First-principles data

With B3LYP-D4/C-PCM, we obtain for the third intermediate in the aqueous cleavage of the B-N bond of B(OH)2-NHBH2 (a cluster model of boron nitride) by H3PO4 (3 further explicit waters, etchant at 1 mol/L, associative path; at this point: adduct) a B–N distance to the leaving group of 1.703 Å.

Calculations on transition state 1 in the aqueous-phase B–N scission of the SiBN model cluster B(OH)2-NHSiH3 by HF (3 further explicit waters, etchant at 1 mol/L, associative path; at this point: B-F forms and H transfer) with B3LYP-D4/C-PCM yield a B–N distance to the leaving group of 1.461 Å, an imaginary frequency (absolute value) of 292 cm⁻¹, a B-F distance (forming bond) of 1.855 Å and a ∠(incoming group···central atom–leaving group) of 105 deg.